Calculated properties

Within DFT (PBEsol), the vacancy-mediated Si self-diffusion jump in nickel monosilicide [Pnma] (2.64 Å hop along (-0.36, -0.5, -0.17) in fractional coordinates) (remark: not checked against measurements) is found to have a forward hop barrier of 0.98 eV. a free-standing (011) film of 12 cation layers cut from monoclinic (P21/c) HfO2 (bare) was studied in one-shot HSE06 on r²SCAN+rVV10 orbitals and geometries (remark: not checked against measurements; the k-mesh can miss a band edge), where its ionization energy averaged over both surfaces equals 7.10 eV, its electron affinity χ (two-surface average) equals 1.60 eV and its calculated energy gap (counting any surface states) equals 5.5 eV. Within r²SCAN-D4//PBE0-D3(BJ), the gas-phase reaction NbF5(OH2) → NbF5 + H2O (remark: not checked against measurements) is found to have a bond dissociation enthalpy (BDE) at 298 K of 78.2 kJ/mol. The reaction Si-Si + H2O → Si-OH + H-Si of one molecule with one Si-Si bond in hydrogenated amorphous SiC with 42 atomic percent hydrogen (simulated as Si40C44H60) (for one 2.41 Å bond taken as typical, between an attacked Si with 3 C and 1 Si nearest neighbours and a leaving Si with 3 C and 1 Si at 100°, 104° and 118° to the bond) was studied in PBE0-D3(BJ) on r²SCAN+rVV10 geometries (remark: the same calculation in r2SCAN+rVV10 missed its lab check on reaction energies; the glass is a bond-switching model), where its overall reaction energy from the free gas molecule and guest-free glass to the product (negative if downhill) equals -0.15 eV. RuCl* → Ru* + Cl* on Ru(0001) was studied in r²SCAN+rVV10//rev-vdW-DF2 (remark: the same calculation in rev-vdW-DF2 missed its lab check), where its activation energy from the adsorbed reactant equals 0.39 eV. the aqueous conversion of [Zr(C6H5O7)(OH)(H2O)4] (square antiprismatic, singlet, ligand bound by 1 alcohol O and 2 carboxyl O, protonated at carboxyl O) to [Zr(C6H5O7)(OH)(H2O)3] (capped octahedral, singlet, ligand bound by 1 alcohol O and 2 carboxyl O, protonated at carboxyl O) (balanced by liquid water; ligand, in any protonation state: citrate) was studied in LC-ωPBE-D3(BJ)/SMD//B3LYP-D4 with no outer waters (remark: not checked against measurements), where its standard Gibbs energy change (ΔG°, 25 °C) equals -12.5 kJ/mol. Cu_{Re} in rhenium [P63/mmc] was studied in r2SCAN meta-GGA, where its partial charge on copper from Bader analysis equals -0.12 e, its magnetic moment on the Cu atom equals 0.0 Bohr magnetons, its relaxation volume ΔV_rel equals -2.7 Å3 and its minimum Cu-Re distance equals 2.72 Å. a ferroelectric o-phase (Pca21) Hf0.5Zr0.5O2 (111) layer between two grounded Ru (0001) contacts (6 cation planes thick, ordered alloy, hcp Ru strained to fit the film, abrupt single-domain model, polarization counted from cubic fluorite, with Y in place of all the outermost cations and 1/2 O removed for each outermost cation at its top interface, polarized toward the top interface) was studied in LDA on r²SCAN+rVV10 geometries (remark: the same calculation in HSE06 missed its lab check), where its electron barrier height for polarization directed away from the interface equals 1.45 eV, its n-type Schottky barrier with polarisation pointing towards the interface equals 1.70 eV, its hole Schottky barrier height with polarization pointing away from the interface equals 2.45 eV and its hole injection barrier at the electrode to which the polarization points equals 2.20 eV. Within ωB97X-D3(BJ), the gas-phase proton-transfer reaction GeCl4 + N2H4 → GeCl3NHNH2 + HCl is found to have a new Ge–N bond length in the first product of 1.80 Å, a Mayer bond order of the new Ge-N bond in the first product of 1.20, a Hirshfeld partial charge on the Ge atom of the first product of 0.45 e, a d(H–Cl) of the new bond in the second product of 1.28 Å and a BO_Mayer(H–Cl) of the new bond in product 2 of 0.99. The reaction Si(nPr)(OMe)3 → Si(nPr)(OMe)2* + OMe* (Si(nPr)(OMe)3 = trimethoxy(propyl)silane) on clean TiN(100) (1.16 nm² slab cell, gas phase at 10 Pa) was studied in transition-state theory on optB88-vdW//r²SCAN+rVV10 (remark: r2SCAN+rVV10 missed its lab check on sticking probabilities; crowded by its periodic images; the product can fall back, so it assumes a further step that takes 1 s), where its log10 of the site-normalised net rate (s⁻¹) at 150 °C, parallel reactions not considered equals -0.9, its log10 of the site-normalised net rate (s⁻¹) at 250 °C, parallel reactions not considered equals -0.4, its log10 of the site-normalised net rate (s⁻¹) at 350 °C, parallel reactions not considered equals -1.7 and its log10 of the site-normalised net rate (s⁻¹) at 450 °C, parallel reactions not considered equals -3.7. A Zn atom (with a share of the trapped electrons; neighbours O at 1.98 and 2.07 Å; nearest metal Zn at 2.41 Å; 2.55 Å from the defect) at an O vacancy holding one H (charge -1; as H on metal; the missing O was bonded to 2 In and 2 Zn; nearest metals In at 2.2 Å, In at 2.2 Å, Zn at 2.5 Å, Zn at 2.9 Å and Zn at 3.0 Å) in amorphous In-Ga-Zn oxide (In:Ga:Zn = 2:1:2) was studied in r²SCAN ΔSCF (remark: not checked against measurements; a learned potential made the glass; it may ionize in a larger cell; metals trap two of the electrons, and in HSE06 such forms are almost never as stable as charge +1; includes a lasting rearrangement of the glass; without the cell's charged background, about 0.2 eV higher per unit of positive charge), where its zinc 2p core-level binding energy minus its mean value in the film without defects equals 0.23 eV. CH3CH(CH3)CH3 adsorbed on the Al-terminated (110) surface of γ-TiAl was studied in rev-vdW-DF2, where its vibrational zero-point energy change accompanying adsorption equals 0.01 eV, its q_Bader(ads) equals -0.08 e, its ΔΦ_ads at an area of 1.37 nm² per adsorbate equals -0.04 eV and its highest-frequency harmonic mode of the adsorbate equals 2989 1/cm. a neutral C atom interacting with a neutral Os atom in vacuum (lowest state found, E(AB) − E(A) − E(B)) was studied in scalar-relativistic CCSD(T) (remark: not checked against measurements; less sure, as one determinant describes the pair poorly), where its pair interaction energy at an interatomic distance of 0.7 Å equals 217.4 eV. An ordered monolayer of the phosphonic acid C12H27O3P (R-PO(OH)2 → RPO3H* + ½ H2, R = dodecyl) on bare Ir(111) (5.24 molecules per nm², 1 per cell) was studied in optB88-vdW on rev-vdW-DF2 geometries (remark: not checked against measurements; a thicker slab probably binds a little more strongly), where its ΔE_rxn per molecule (vs uncoated surface + gas, negative if favourable) equals -2.59 eV. the aqueous cleavage of the Si-O bond of Si(NHSiH3)(OSiH3)(OH)-OSiH3 (a cluster model of silicon oxynitride) by water (helped by H3PO4) (3 further explicit waters, etchant at 1 mol/L, an alternative to the lowest path found, associative path) was studied in r²SCAN-D4/SMD//B3LYP-D4 (remark: this method missed its lab check), where its maximum Gibbs energy rise from the reactants or any minimum to a later transition state at 25 °C equals 83.9 kJ/mol. Within HSE06 hybrid DFT, a Ge dangling bond (backed by two Ge and one O) with added H near the interface of Al2O3 on Ge(001) (0.8 Å into the Ge from interface 1, the upper (001) face of Ge against Al2O3) (remark: one site in one model; a lower structure may be missing; not checked against measurements) is found to have an energy change on passivation, with atoms exchanged with H2 molecules and the Fermi level at the centre of the germanium band gap (negative if energy is released) of -0.60 eV. Within LC-ωPBE-D3(BJ)/SMD//B3LYP-D4, the oxidative attack of H2O2 on the Ge–Te bond of the GeH2(OH)–TeGeH3 cluster model of GeTe in water (3 additional explicit waters, etchant concentration 1 mol L⁻¹, via a stepwise oxidation mechanism, not the lowest route located) (remark: this method missed its lab check) is found to have a maximum Gibbs energy rise from the reactants or any minimum to a later transition state at 25 °C of 145.2 kJ/mol. HfCl4 adsorbed on α-cristobalite SiO2(101) with 4.9 Cl per nm² (1.63 nm² cell, gas at 10 Pa) was studied in transition-state theory on ωB97M-V//r²SCAN+rVV10 (remark: not checked against measurements), where its log10 of the equilibrium site occupancy (fraction of sites) by the intact molecule at 250 °C, neglecting reactions equals -9.2. Within transition-state theory on HSE06-D3(BJ)//r²SCAN+rVV10, the etch step (*Si)SiH2F + HCl(g) → *SiH + SiH2ClF(g) (HCl breaking the last Si-Si back bond) on Si(111) capped by a monolayer of H, one on each topmost Si (1.15 nm^2 surface supercell) (remark: r2SCAN+rVV10 missed its lab check on barriers) is found to have a log10 of the rate per vacant site in s⁻¹ for barrier crossing from the gas phase, 1 Torr and 25 °C of -16.0, a log10 of the rate per vacant site in s⁻¹ for barrier crossing from the gas phase, 1 Torr and 250 °C of -8.2, a log10 of the rate per vacant site in s⁻¹ for barrier crossing from the gas phase, 1 Torr and 600 °C of -4.0, a log10 of the unimolecular rate constant in s⁻¹ at 25 °C, adsorbed state to transition state of -10.3 and a log10 of the unimolecular rate constant in s⁻¹ at 250 °C, adsorbed state to transition state of -1.1. The B-N pair (interstitial B and interstitial N) in Cu [Fm-3m] (108-site supercell, 1.44 Å apart, sharing 2 host neighbours, B beside 6 Cu, N beside 6 Cu) was studied in r2SCAN meta-GGA, where its change in relaxation volume upon pair formation equals 0.5 Å3, its maximum displacement d_max of the host atoms equals 0.58 Å, its partial charge on boron from Bader analysis equals 0.55 e, its minimum B-Cu distance equals 2.00 Å, its partial charge on nitrogen from Bader analysis equals -1.65 e and its minimum N-Cu distance equals 1.95 Å. Within detailed balance with unit sticking on RPBE//rev-vdW-DF2, CH2NH adsorbed on Si-terminated ZrSi2(021) (axes c < a < b) (remark: the same calculation in rev-vdW-DF2 missed its lab check on binding energies) is found to have a log10 of the rate constant for desorption in s⁻¹ at 200 °C of 6.3, a log10 of the rate constant for desorption in s⁻¹ at 300 °C of 8.3 and a log10 of the rate constant for desorption in s⁻¹ at 400 °C of 9.7. Within transition-state theory with Eckart tunneling on ωB97M-V//ωB97X-D3(BJ), the gas-phase reaction RuO4 + Si(CH3)(OSiH3)3 → RuO3(OSi(OSiH3)3)(CH3) (second reactant: a molecular model of a methyl; surface modeled: a low-k organosilicate) (remark: not checked against measurements; spin-contaminated) is found to have a common logarithm of the limiting high-pressure reaction probability per collision at 100 °C of -38.8, a common logarithm of the limiting high-pressure reaction probability per collision at 200 °C of -31.7, a common logarithm of the limiting high-pressure reaction probability per collision at 300 °C of -27.1 and a common logarithm of the limiting high-pressure reaction probability per collision at 400 °C of -23.8. Within r²SCAN+rVV10//rev-vdW-DF2, N2H4(ads) → 2 NH2(ads) on Mo(110) with 7.1 preadsorbed F atoms per nm² (cell cross-section 1.12 nm^2) (remark: not checked against measurements; the layer rearranges into a higher form than its reference, and a lower one may exist) is found to have a ΔrE for separately adsorbed species of -2.29 eV. A Ga atom (bonded to 5 O; to 4 O without the defect; 2.56 Å from the defect) at interstitial H (charge -1; as a hydroxyl; nearest metals Ga at 2.6 Å, Ga at 2.6 Å, Ga at 2.8 Å, Ga at 2.8 Å and Ga at 2.9 Å) in amorphous form of Ga2O3 was studied in r2SCAN meta-GGA (remark: not checked against measurements; a learned potential made the glass; metals trap two of the electrons, and in HSE06 such forms are almost never as stable as charge +1; without the cell's charged background, about 0.2 eV higher per unit of positive charge; with the core hole its sign may differ), where its Ga 1s XPS binding energy shift (initial-state approximation) referenced to the mean of all Ga sites in the defect-free film equals 0.17 eV and its Ga 1s BE shift (initial state only, same atom, defective minus pristine) equals 0.01 eV.